Task: estimate the GGA-PBEsol result for Mn₃Co₃Ni₂ (space group Immm) (+3% isotropic strain within the (100) plane).
Answer: magnetic moment 1.6 Bohr magnetons per atom